Computed values

formula; case; functional; remark; nearest-neighbour distance dNN of Gd (neighbour: As), charge +2 [Å]; off-centre displacement of the Gd atom at charge +2 [Å]; nearest-neighbour distance dNN of Gd (neighbour: As), charge +1 [Å]; off-centre displacement of the Gd atom at charge +1 [Å]; nearest-neighbour distance dNN of Gd (neighbour: As), charge 0 [Å]; off-centre displacement of the Gd atom at charge 0 [Å]
zincblende BAs; substitutional Gd on the B site; HSE; this charge state isn't settled; 2.49; 0.94; 2.53; 0.90; 2.47; 1.02